DFT-PBEsol run on intermetallic Ti5NbNi6Ag3 (Cm), two widely spaced dopants finished: minimum Nb–Nb separation = 4.474 Å